Calculated properties

Within optB88-vdW on rev-vdW-DF2 geometries, an ordered monolayer of the carboxylic acid C13H26O2 (R-COOH → RCOO* + ½ H2, R = dodecyl) on pristine Ni(111) (coverage 3.85 molecules nm⁻², 1 per surface cell) (remark: not checked against measurements; uncertain by about 0.2 μB) is found to have a change in spin moment of the ferromagnetic slab upon adsorption of 0.1 μB per molecule.
An ordered monolayer of the phosphonic acid C12H11O3P (R-PO(OH)2 → RPO3H* + ½ H2, R = biphenyl-4-yl) on pristine Co(0001) (coverage 3.17 molecules nm⁻², 1 per surface cell) was studied in optB88-vdW on rev-vdW-DF2 geometries (remark: not checked against measurements; uncertain by about 0.2 μB), where its change in spin moment of the ferromagnetic slab upon adsorption equals 0.1 μB per molecule.